{"compound": "orthorhombic ordered Rb0.75Na0.25Ge", "space_group": "Cmcm", "system": "temperature: 300", "method": "r2SCAN meta-GGA", "four-phonon contribution to the total scattering rate of heat-carrying phonons at 300 K (BTE, r2SCAN) [%]": 16, "Λ_50 at 300 K (phonon BTE, r2SCAN) [nm]": 2.6}